HSE06 gives hexagonal Gd(OH)₃ a theoretical band gap of 5.45 eV.

HSE06 gives TlIrO₃ [No. 148] a theoretical band gap of 0.75 eV.

r2SCAN predicts that Mg2Pd4InSb [R-3m] has a theoretical band gap of 0.00 eV.

HSE06 predicts that Y₃CmV₄O₁₆ [No. 21] has a theoretical band gap of 4.15 eV.

HSE06 gives C₈H₁₂CdN₁₀O₂ [No. 9] a theoretical band gap of 5.70 eV.

HSE06 gives CsCr₃V₂Se₈ [No. 12] a theoretical band gap of 0.40 eV.

r2SCAN predicts that Ca3Ir3Ge8 [C2/m] has a theoretical band gap of 0.00 eV.

HSE06 predicts that NaLi2AlH6 [R3] has a theoretical band gap of 4.74 eV.

HSE06 gives MgNiCl₄ [No. 74] a theoretical band gap of 4.41 eV.

HSE06 predicts that PbTi(BO₃)₂ [No. 148] has a theoretical band gap of 3.97 eV.

HSE06 gives LiAgBr3 [Cc] a theoretical band gap of 0.00 eV.

HSE06 gives NaV₃(PO₄)₃ [No. 46] a theoretical band gap of 0.24 eV.

HSE06 predicts that CaMg2Cl6·12H2O [R-3] has a theoretical band gap of 6.78 eV.

HSE06 predicts that C32H30Cl4N4O4 [P-1] has a theoretical band gap of 4.73 eV.

r2SCAN predicts that Na₂PmYS₄ [No. 10] (remark: 4f levels left out) has a theoretical band gap of 2.60 eV.

HSE06 gives ThTi₂O₆ [No. 15] a theoretical band gap of 4.91 eV.